Simulation summary

WC predicts that the (100) surface of Pt2Si in I4/mmm (9.8 Å film) has a density of states within about 0.2 eV of the Fermi level of 0.415 states/eV per atom.
GGA-PBEsol gives a (110) slab of MnCo2Si (≈8 Å thick, Co → Fe substitution at the outermost Co sites) (remark: doubtful) a density of states within about 0.2 eV of the Fermi level of 0.926 states/eV per atom.
GGA-PBEsol gives a (110) slab of NiAl (around 12 Å in thickness) a density of states within about 0.2 eV of the Fermi level of 0.476 states/eV per atom.
GGA-PBE predicts that SnGe in R-3m has a density of states within about 0.2 eV of the Fermi level of 0.186 states/eV per atom and a mean Fermi velocity of 5.209 10⁵ m/s.
GGA-PBEsol gives a (010) slab of PtZnGa2Al2 in R3m (4.2 Å thick film) a density of states within about 0.2 eV of the Fermi level of 0.439 states/eV per atom.
r2SCAN+rVV10 predicts that a (10-10) slab of hcp Sc in P6_3/mmc (8.6 Å thick film) has a density of states within about 0.2 eV of the Fermi level of 1.678 states/eV per atom.
r2SCAN+rVV10 predicts that CuIn4 in Ccce (remark: doubtful) has a density of states within about 0.2 eV of the Fermi level of 0.342 states/eV per atom.
DFT-LDA predicts that VGe2Sb in R3m has a density of states within about 0.2 eV of the Fermi level of 0.758 states/eV per atom, a mean Fermi velocity of 2.485 10⁵ m/s, a shear modulus (Hill average) of 29.60 GPa, a Young's modulus (Hill average) of 78.11 GPa, an elastic constant C11 of 106.5 GPa and an elastic constant C12 of 51.61 GPa.
GGA-PBEsol gives a (010) slab of TaNbAsP in Imm2 (5.1 Å thick film) a density of states within about 0.2 eV of the Fermi level of 0.997 states/eV per atom.
GGA-PBE gives NiCoPtAl3 in P4mm a density of states within about 0.2 eV of the Fermi level of 0.499 states/eV per atom.
GGA-PBE predicts that a (010) slab of Ta3CN2 in Amm2 (9.2 Å thick film) has a density of states within about 0.2 eV of the Fermi level of 0.477 states/eV per atom.
LDA (VWN) gives a nanosheet of NbSe2 in P6_3/mmc (number of layers: 2) a density of states within about 0.2 eV of the Fermi level of 0.897 states/eV per atom.
GGA-PBE gives PdNi2 in P-3m1 a density of states within about 0.2 eV of the Fermi level of 1.672 states/eV per atom, a mean Fermi velocity of 2.518 10⁵ m/s, a spin polarisation near the Fermi level of -77.00 % and a largest spin moment on one atom of 0.784 μB.
PBE+rVV10L gives a nanosheet of α-AgF2 (1L nanosheet) a density of states within about 0.2 eV of the Fermi level of 0.866 states/eV per atom.
GGA-PBEsol gives TiMoC in P3m1 a density of states within about 0.2 eV of the Fermi level of 0.650 states/eV per atom and a mean Fermi velocity of 2.003 10⁵ m/s.
WC gives a (100) slab of CaAg in Cmcm (8.2 Å thick film) (remark: doubtful) a density of states within about 0.2 eV of the Fermi level of 0.627 states/eV per atom.
r²SCAN predicts that a (100) slab of Ta2AsP in Imm2 (10.1 Å thick film) has a density of states within about 0.2 eV of the Fermi level of 0.359 states/eV per atom.
r²SCAN gives a (001) slab of MnP-type WP in Pnma (12.5 Å thick film) a density of states within about 0.2 eV of the Fermi level of 0.486 states/eV per atom.
GGA-PBEsol gives a (10-10) slab of MoN in P6_3/mmc (9.8 Å thick film) a density of states within about 0.2 eV of the Fermi level of 0.501 states/eV per atom.
GGA-PBE predicts that the (11-20) surface of HfZrN2 in P-6m2 (4.7 Å film) has a density of states within about 0.2 eV of the Fermi level of 0.634 states/eV per atom.
DFT-LDA gives RuRh in C2 a density of states within about 0.2 eV of the Fermi level of 0.933 states/eV per atom.
GGA-PBEsol predicts that a (001) slab of B1 CdO (4.7 Å thick film) (remark: doubtful) has a density of states within about 0.2 eV of the Fermi level of 0.074 states/eV per atom.
revPBE predicts that a (0001) film of Pb (about 12 Å thick, with Na for the outermost Pb) (remark: doubtful) has a density of states within about 0.2 eV of the Fermi level of 0.589 states/eV per atom.
GGA-PBE predicts that the (110) surface of La2AuZn in P4/mmm (10.7 Å film) has a density of states within about 0.2 eV of the Fermi level of 0.997 states/eV per atom.